Simulation summary

| Formula | Space group | Method | Reflectance (450 nm) [%] | Reflectance (550 nm) [%] | Reflectance (633 nm) [%] | Reflectance (650 nm) [%] |
|---|---|---|---|---|---|---|
| MgCo2Al3 | P4/mmm, #123 | r2SCAN | 52 | 54 | 58 | 57 |
| CaTiAs2 | R-3m, #166 | r2SCAN | 41 | 34 | 36 | 39 |
| ZrIrPtZn | I-4m2, #119 | r2SCAN | 54 | 52 | 51 | 51 |
| TbCo2Ge2 | I4/mmm, #139 | r2SCAN | 42 | 42 | 44 | 45 |
| VFeRh2 | P4/mmm, #123 | r2SCAN | 68 | 67 | 65 | 64 |
| HfCu3 | Pmmn | r2SCAN | 48 | 49 | 53 | 54 |
| ZnGa5 | P4/mmm, #123 | r2SCAN | 93 | 93 | 93 | 93 |
| Co2Al2Ge | P-3m1, #164 | r2SCAN | 35 | 40 | 44 | 43 |